Calculated properties

Tetrakis(tert-butoxo)hafnium adsorbed on a full inhibitor layer of (dimethylamino)trimethylsilane (bound by SiMe3(NMe2) → SiC5H14N* + ½ H2; 2.0 per nm²) on clean tungsten (110) surface (in-plane cell area 1.48 nm²) was studied in r²SCAN+rVV10 (remark: not checked against measurements), where its adsorption energy for molecular (undissociated) adsorption, negative if favorable equals -0.78 eV.

Bis(ethylcyclopentadienyl)ruthenium adsorbed on a full inhibitor layer of acetic acid (bound by AcOH + NH2* → C2H3O2* + NH3; 4.3 per nm²), less one molecule per cell, on a-Si3N4 slab terminated by NH2 (4.3 nm⁻²) and NH (4.3 nm⁻²) (in-plane cell area 1.16 nm²) was studied in optB88-vdW//r²SCAN+rVV10 (remark: not checked against measurements; one patch of a glass that a learned potential made; the slab has a lower form), where its adsorption energy for molecular (undissociated) adsorption, negative if favorable equals -1.15 eV.